We ran G₀W₀@r2SCAN, with spin-orbit coupling where it matters, at 300 K on Sr2AuTaO6 in P21/m (start: r²SCAN, carriers: holes) and found that its G0W0 hole density-of-states effective mass is 7.60 mₑ.
We ran G₀W₀@r2SCAN, with spin-orbit coupling where it matters, at 300 K on orthorhombic Sr2Ge in Pnma and found that its G0W0 hole density-of-states effective mass is 1.38 mₑ.
When TiZr3Ra4O12 in P4/mmm is calculated with G₀W₀@r2SCAN, with spin-orbit coupling where it matters, at 300 K, the G0W0 hole density-of-states effective mass is 2.26 mₑ.
We ran G₀W₀@r2SCAN, with spin-orbit coupling where it matters, at 300 K on rutile germanium oxide (start: r²SCAN, carriers: holes) and found that its G0W0 hole density-of-states effective mass is 1.41 mₑ.
We ran G₀W₀@r2SCAN, with spin-orbit coupling where it matters, at 300 K on ordered In0.125Al0.875N in Cm and found that its G0W0 hole density-of-states effective mass is 2.63 mₑ.
When Sn3SrTe4 in Pm (start: r²SCAN, carriers: holes) is calculated with G₀W₀@r2SCAN, with spin-orbit coupling where it matters, at 300 K, the G0W0 hole density-of-states effective mass is 0.38 mₑ.